{"compound": "Ta4BC", "space_group": "P4/nbm", "method": "MS2", "remark": "doubtful: it includes the strain energy of another functional's geometry", "energy difference ΔE with respect to the I422 ordered configuration [meV/atom]": -6.411}